First-principles data

transition-state theory on r2SCAN+rVV10 with PBEsol's prefactor run on a single Rh adatom at a B step (with a triangular microfacet), with Cu in every second site of its edge, of Rh(111) (remark: this method missed its lab check on barriers; the adatom is metastable, as it's lower once it enters or rearranges the surface; the slab's magnetism may be an artefact; the added element's arrangement is assumed) finished: rate per path of descending the step by a hop (25 °C) = 0.00022 s⁻¹, rate per path of descending the step by a hop (100 °C) = 0.35 s⁻¹, rate per path of descending the step by a hop (250 °C) = 1600 s⁻¹, rate per path of descending the step by a hop (400 °C) = 170000 s⁻¹
transition-state theory on r2SCAN+rVV10 run on isolated Cu adatom at an Mg-alloyed A-type step edge on Cu(111) (Mg in alternate edge sites) (remark: this method missed its lab check on barriers; the adatom is metastable, as it's lower once it enters or rearranges the surface; the added element's arrangement is assumed) finished: rate per path of descending the step by a hop (25 °C) = 14 s⁻¹, rate per path of descending the step by a hop (100 °C) = 3300 s⁻¹, rate per path of descending the step by a hop (250 °C) = 1.7e+06 s⁻¹, rate per path of descending the step by a hop (400 °C) = 5.4e+07 s⁻¹
transition-state theory on RPBE with r2SCAN+rVV10's prefactor run on a single Mo adatom at a close-packed step of W(110) (remark: the same calculation in r2SCAN+rVV10 missed its lab check on barriers) finished: rate per path of descending the step by a hop (25 °C) = 2.4e-19 s⁻¹, rate per path of descending the step by a hop (100 °C) = 4.1e-13 s⁻¹, rate per path of descending the step by a hop (250 °C) = 5.2e-06 s⁻¹, rate per path of descending the step by a hop (400 °C) = 0.045 s⁻¹
transition-state theory on RPBE run on a single Mo adatom at a close-packed step of fcc Co(100) (remark: the same calculation in r2SCAN+rVV10 missed its lab check on barriers; the adatom is metastable, as it's lower once it enters or rearranges the surface) finished: rate per path of descending the step by a hop (25 °C) = 6e-07 s⁻¹, rate per path of descending the step by a hop (100 °C) = 0.0036 s⁻¹, rate per path of descending the step by a hop (250 °C) = 72 s⁻¹, rate per path of descending the step by a hop (400 °C) = 17000 s⁻¹
transition-state theory on RPBE with r2SCAN+rVV10's prefactor run on isolated Cu adatom at the B-type step (triangular microfacet) on Ir(111) (remark: the same calculation in r2SCAN+rVV10 missed its lab check on barriers) finished: rate per path of descending the step by a hop (25 °C) = 6.6e+06 s⁻¹, rate per path of descending the step by a hop (100 °C) = 8.5e+07 s⁻¹, rate per path of descending the step by a hop (250 °C) = 1.6e+09 s⁻¹, rate per path of descending the step by a hop (400 °C) = 8e+09 s⁻¹
transition-state theory on r2SCAN+rVV10 with PBEsol's prefactor run on a single Ta adatom at an A step (with a square microfacet) of Ru(0001) (remark: this method missed its lab check on barriers; the slab's magnetism may be an artefact) finished: rate per path of descending the step by a hop (25 °C) = 1.6e-08 s⁻¹, rate per path of descending the step by a hop (100 °C) = 0.00018 s⁻¹, rate per path of descending the step by a hop (250 °C) = 7.3 s⁻¹, rate per path of descending the step by a hop (400 °C) = 2600 s⁻¹
transition-state theory on PBEsol run on single Ru atom adsorbed at a close-packed step of Ta(110) (remark: the same calculation in r2SCAN+rVV10 missed its lab check on barriers) finished: rate per path of descending the step by a hop (25 °C) = 7.5e-20 s⁻¹, rate per path of descending the step by a hop (100 °C) = 1.5e-13 s⁻¹, rate per path of descending the step by a hop (250 °C) = 2.3e-06 s⁻¹, rate per path of descending the step by a hop (400 °C) = 0.022 s⁻¹
transition-state theory on RPBE with r2SCAN+rVV10's prefactor run on a single Au adatom at an A step (with a square microfacet) of Au(111) (remark: the same calculation in r2SCAN+rVV10 missed its lab check on barriers) finished: rate per path of descending the step by a hop (25 °C) = 4e+08 s⁻¹, rate per path of descending the step by a hop (100 °C) = 2e+09 s⁻¹, rate per path of descending the step by a hop (250 °C) = 1.3e+10 s⁻¹, rate per path of descending the step by a hop (400 °C) = 3.5e+10 s⁻¹